DFT results

crystalline TaVC₂ electrode on HfO₂, with 2 interfacial O atoms per nm² by r2SCAN with HSE06 band edges (remark: a learned potential made the glass; doubtful) -> hole barrier height 3.331 eV
V3Ni on amorphous SiO2 by r2SCAN with HSE06 band edges (remark: a learned potential made the glass; doubtful) -> hole barrier height 5.118 eV
Au₃Zr electrode on Al₂O₃ by r2SCAN with HSE06 band edges (remark: a learned potential made the glass; doubtful) -> hole barrier height 4.035 eV
largely disordered Zr₃Cr electrode on HfSiO₄, with 7 interfacial O atoms per nm² by r2SCAN with HSE06 band edges (remark: a learned potential made the glass; doubtful) -> hole barrier height 4.893 eV
Zr₀.₆Sm₀.₄O₁.₈/4H-SiC by r2SCAN with hybrid band edges (remark: a learned potential made the glass; 4f levels left out) -> valence band discontinuity (barrier for holes from 4H-SiC into Zr₀.₆Sm₀.₄O₁.₈) 2.197 eV
NiPb on amorphous ZrO2 by r2SCAN with HSE06 band edges (remark: a learned potential made the glass; doubtful) -> hole barrier height 3.708 eV
crystalline NbC on amorphous Al2O3 with 7 O/nm² between them by r2SCAN with HSE06 band edges (remark: a learned potential made the glass; doubtful) -> hole barrier height 3.692 eV
largely disordered SrTl electrode on HfO₂ by r2SCAN with HSE06 band edges (remark: a learned potential made the glass; doubtful) -> hole barrier height 4.576 eV
Ti₀.₈Ca₀.₂O₁.₈/GaN by r2SCAN with hybrid band edges (remark: a learned potential made the glass) -> valence band discontinuity (barrier for holes from GaN into Ti₀.₈Ca₀.₂O₁.₈) 0.932 eV
crystalline Ti₃AlN₄ electrode on Al₂O₃ by r2SCAN with HSE06 band edges (remark: a learned potential made the glass; doubtful) -> hole barrier height 4.971 eV
NbO₁.₅₂N₀.₆₅/4H-SiC by r2SCAN with hybrid band edges (remark: a learned potential made the glass) -> valence band discontinuity (barrier for holes from 4H-SiC into NbO1.52N0.65) 1.042 eV
crystalline Ir₃Au electrode on HfO₂ by r2SCAN with HSE06 band edges (remark: a learned potential made the glass; doubtful) -> hole barrier height 2.824 eV
Nb electrode on HfSiO₄ by r2SCAN with HSE06 band edges (remark: a learned potential made the glass; doubtful) -> hole barrier height 4.769 eV
CaCo on amorphous SiO2 by r2SCAN with HSE06 band edges (remark: a learned potential made the glass; doubtful) -> hole barrier height 6.315 eV
amorphous Al0.6Be0.4O1.11N0.12 on 4H-SiC by r2SCAN with hybrid band edges (remark: a learned potential made the glass) -> valence band discontinuity (barrier for holes from 4H-SiC into Al₀.₆Be₀.₄O₁.₁₁N₀.₁₂) 2.364 eV
Ta₀.₈Sr₀.₂O₂.₂/GaN by r2SCAN with hybrid band edges (remark: a learned potential made the glass) -> valence band discontinuity (barrier for holes from GaN into Ta₀.₈Sr₀.₂O₂.₂) 1.052 eV
Tl electrode on Al₂O₃ by r2SCAN with HSE06 band edges (remark: a learned potential made the glass; doubtful) -> hole barrier height 4.592 eV
TaW electrode on ZrO₂ by r2SCAN with HSE06 band edges (remark: a learned potential made the glass; doubtful) -> hole barrier height 3.944 eV
Ta3Nb on amorphous ZrO2 by r2SCAN with HSE06 band edges (remark: a learned potential made the glass; doubtful) -> hole barrier height 3.981 eV
Co₃Ni electrode on ZrO₂ by r2SCAN with HSE06 band edges (remark: a learned potential made the glass; doubtful) -> hole barrier height 3.592 eV
crystalline ZrC on amorphous HfO2 with 7 O/nm² between them by r2SCAN with HSE06 band edges (remark: a learned potential made the glass; doubtful) -> hole barrier height 4.229 eV
BaNb electrode on Al₂O₃ by r2SCAN with HSE06 band edges (remark: a learned potential made the glass; doubtful) -> hole barrier height 5.165 eV
crystalline MoTaN₂ electrode on ZrO₂ by r2SCAN with HSE06 band edges (remark: a learned potential made the glass; doubtful) -> hole barrier height 4.144 eV
crystalline Ti₃NbN₄ electrode on Al₂O₃ by r2SCAN with HSE06 band edges (remark: a learned potential made the glass; doubtful) -> hole barrier height 4.659 eV